{"formula": "LaSbO4", "sg": "P21/c", "case": "(001) surface", "xc": "DFT (r2SCAN)", "surface energy [J/m2]": 1.19}